First-principles data

crystal & space group & system & theory & remark & principal component of A(¹⁷O) with the smallest absolute value [MHz] & ¹⁷O A-tensor eigenvalue of intermediate magnitude [MHz] & ¹⁷O A-tensor eigenvalue of largest magnitude [MHz] & core contribution to the ¹⁷O Fermi contact term [MHz] \\
\hline
baddeleyite-type HfO2 & - & Zr–Ba complex (Zr(Hf)–Ba(Hf)), charge -1, spin 1/2, about C1 symmetry, nucleus: O with 2 Hf at 2.00 to 2.07 Å, 1 O at 2.04 Å and 1 Ba at 2.45 Å, 2.04 Å from the atom with the most spin & hybrid DFT (HSE06) & this charge is never the stable one & 7.35 & 9.09 & -214 & 63.4 \\
HfZrO4 & Pc & Sc dopant on a Hf site (Sc(Hf)), polar orthorhombic phase, Hf and Zr in alternate (001) planes, charge +1, spin 1, about C1 symmetry, nucleus: O with 1 Hf at 2.03 Å, 1 Sc at 2.14 Å and 1 Zr at 2.15 Å, 2.65 Å from the atom with the most spin & hybrid DFT (HSE06) & a lower, rearranged state exists & 0.07 & -5.42 & -14.1 & 5.31 \\